Computed values

We ran r2SCAN+rVV10 on Ca2SiSe4 [Pnma] and found that its shear modulus is 17 GPa and its Young's modulus is 44 GPa.
When Zr3ON [R-3] is calculated with DFT (r2SCAN), the shear modulus is 112 GPa and the Young's modulus is 283 GPa.
When Sc2Te [C2/m] is calculated with r2SCAN+rVV10, the shear modulus is 36 GPa and the Young's modulus is 91 GPa.
We ran DFT (r2SCAN) on MoAl6Sr4O16 [I-4m2] and found that its shear modulus is 44 GPa and its Young's modulus is 113 GPa.
We ran DFT (r2SCAN) on HfSe [P-6m2] and found that its shear modulus is 83 GPa and its Young's modulus is 207 GPa.
We ran DFT (r2SCAN) on LaSr2SbO6 [P2_1/c] and found that its shear modulus is 59 GPa and its Young's modulus is 153 GPa.
When V2SiO4 [Pnma] is calculated with DFT (r2SCAN), the shear modulus is 66 GPa and the Young's modulus is 171 GPa.
When CuNbO3F [P-1] is calculated with r2SCAN+rVV10, the shear modulus is 53 GPa and the Young's modulus is 138 GPa.
We ran DFT-LDA on CsCl-type OsSi and found that its shear modulus is 149 GPa and its Young's modulus is 389 GPa.
When Pd2YSi [Pnma] is calculated with DFT (r2SCAN), the shear modulus is 52 GPa and the Young's modulus is 138 GPa.
When AuCd11Hg12O24 [C2/m] is calculated with DFT (r2SCAN), the shear modulus is 17 GPa and the Young's modulus is 46 GPa.
When Ag2SnTe3 [Imm2] is calculated with r2SCAN+rVV10, the shear modulus is 12 GPa and the Young's modulus is 32 GPa.